Within r²SCAN+rVV10, C15H9BrCl2O (space group P21) is found to have a size of the Br NMR quadrupolar coupling C_Q of 558 MHz and a frequency of the uppermost Br NQR line of 280 MHz.